O vacancy in the vicinity of the a-InGaZnO₄/a-SiO₂ interface, 1.3 Å into the amorphous InGaZnO4 from interface 1, total charge 0, reaction: the O vacancy + H2 → 2 H on its cations by r2SCAN+rVV10 (remark: one path at one site in one model; not checked against measurements) → initial-state energy relative to the isolated neutral site and gas-phase H₂ 0.78 eV, E_TS relative to neutral site + H₂(g) 1.41 eV, formation energy of the final state from the neutral site and gas-phase H₂ 0.57 eV
an O vacancy near the interface of amorphous HfO2 on amorphous SiO2, 0.8 Å into the amorphous SiO2 from interface 1, total charge 0, reaction: the O vacancy + H2 → 2 H on its cations by DFT-HSE06 (remark: one path at one site in one model; the bonds that change differ from those named; may include a change elsewhere in the stack; not checked against measurements) → initial-state energy relative to the isolated neutral site and gas-phase H₂ 0.11 eV, E_TS relative to neutral site + H₂(g) 2.87 eV, formation energy of the final state from the neutral site and gas-phase H₂ 0.98 eV